crystal  case  method  remark  result
monoclinic hafnia  pair made of Nb incorporated on the Hf sublattice and a vacant O site (Nb_{Hf}–Va_{O}), charge -2, spin 1/2, on the O site with 4 Hf at a mean 2.20 Å, about C1 symmetry, nucleus: Hf with 6 O at 2.07 to 2.26 Å, 3.14 Å from the atom with the most spin  PBEsol on HSE06 geometries  hardly checked against measurements for such a metal; the isotropic part lacks core polarization  Hf-177 isotropic HFCC -15.9 MHz; axial part (A∥ − A_iso)/2 of the ¹⁷⁷Hf hyperfine tensor -0.87 MHz
low quartz (silicon dioxide)  pair made of B incorporated on the Si sublattice and S incorporated on the O sublattice (B_{Si}–S_{O}), charge 0, spin 1/2, about C1 symmetry, nucleus: O with 2 Si at 1.61 Å, 3.02 Å from the atom with the most spin  HSE06  -  p-projected spin magnetization within the atom's PAW sphere 0.009 electrons